Within PET-MAD-S 1.6+D3(BJ) (machine-learned potential), CdZn3Se2Te2 [Cm] is found to have an E_form of -0.67 eV per atom.

Within DFT (LDA), Hg3S2Se [Immm] is found to have an E_form of -0.14 eV per atom.